1. chlorinated monoclinic HfO₂(-111), with 2.3 terminal Cl and 6.9 bridging Cl per nm², etch step *HfCl3 + *O + HF(g) + HF(g) → *HfCl3-F + *O-H + HF(g) (HF splitting its H-F bond over HfCl3 and O, with a second HF as the proton's relay), surface area of 1.31 nm² per cell: transition-state theory on HSE06-D3(BJ)//r²SCAN+rVV10 (remark: not checked against measurements; includes the strain of a crowded layer) log10 of the kinetic constant in s⁻¹ for the adsorbed molecule passing over the barrier at 25 °C -7.9, log10 of the kinetic constant in s⁻¹ for the adsorbed molecule passing over the barrier at 250 °C -0.1, log10 of the kinetic constant in s⁻¹ for the adsorbed molecule passing over the barrier at 600 °C 4.1
2. dissociative attachment process e + MoHCl → Cl + MoH⁻ in the gas phase: ωB97M-V//ωB97X-D3(BJ) (remark: not checked against measurements; a ground state's spin is unsure) minimum energy thermochemically required for the reaction at 0 K 3.43 eV
3. GaCl₃ adsorbed on α-quartz SiO₂(0001) with 9.7 × 10¹⁴ geminal silanols per cm², 0.70 intact molecules per nm²: ωB97M-V//r²SCAN+rVV10 (remark: the same calculation in r2SCAN+rVV10 missed its lab check; counts from the monomer, though the vapour can be largely dimers) ΔE_ads (negative means binding) -1.20 eV
4. decomposition of adsorbed MoO₂(CH₃)Cl to adsorbed MoO₂Cl and adsorbed CH₃ on the Mo(321) surface: optB88-vdW//rev-vdW-DF2 (remark: this method puts whole depositions too far uphill) reaction energy with each species adsorbed separately -0.68 eV
5. amorphous InGaZnO4 of low density (5.24 g/cm³), O atom (bonded to 1 In, 1 Ga and 1 Zn; 2.75 Å from the defect) at an O vacancy holding one H (charge -1; as H on metal; the missing O was bonded to 2 In, 1 Ga and 1 Zn; nearest metals Zn at 1.8 Å, Ga at 1.9 Å, In at 2.0 Å, In at 2.6 Å and In at 3.8 Å): HSE06 on r²SCAN geometries (remark: such values missed their lab check; a learned potential made the glass; it may ionize in a larger cell; metals trap two of the electrons, and in HSE06 such forms are almost never as stable as charge +1) ¹⁷O C_Q 4.71 MHz
6. ruthenium (P6₃/mmc), interstitial fluorine at the prism-plane ⟨a⟩-type edge dislocation, dislocation with 1/3⟨11-20⟩ Burgers vector on the (1-100) slip plane, line sense along [0001], supercell length 8.5 Å per defect along the line: r²SCAN on PBEsol geometries (remark: this method missed its lab check in other metals) dislocation binding energy Eb (Eb > 0 means attraction) 3.79 eV
7. amorphous In-Ga-Zn oxide (In:Ga:Zn = 1:3:6), O atom (bonded to 2 Ga and 1 Zn at 1.82 to 2.06 Å), defect-free, quenched sample 3: r²SCAN with semicore states (remark: such values missed their lab check; a learned potential made the glass) ¹⁷O C_Q 4.60 MHz
8. alpha-Al2O3 (R-3c), As on O's site, charge +5, As relaxed off the site, like an interstitial beside a vacancy, no free-carrier scattering, 1e20 defects/cm³, averaged over directions: PBEsol (partly with r²SCAN force constants) + T-matrix and Boltzmann transport (remark: the same calculation in r2SCAN missed its lab check on dopants that give free carriers; the defect's scattering is probably a little low; rough, as an atom is too loosely held to be harmonic) lattice thermal conductivity κL at 300 K including only the force-constant perturbation of the defect 21.4 W m⁻¹ K⁻¹